Q: What does r²SCAN+rVV10 give for cubic CoSi2(111) covered by hexagonal BN(0001) (remark: an idealized interface; this method failed its lab check)?
A: The relaxed-ion interfacial 1/C is 2.9 m²/F and the interface contribution to EOT (relaxed ions) is 1.0 Å.